## ScIn₂GaO₆ in R3
SevenNet-l3i5+D3(BJ) (machine-learned potential) results
V/N: 11.9 Å^3/atom

## TaSi4C5 in R3m
PBEsol results
remark: doubtful: it includes the strain energy of another functional's geometry
ΔHf: -0.09 eV/atom

## NbRh2CuAl8 in Cmmm
PBE results
ΔHf: -0.32 eV/atom

## NbMn2Al in Fm-3m, on the lattice of NbRu2Al
PBE results
calculated energy band gap: 0.00 eV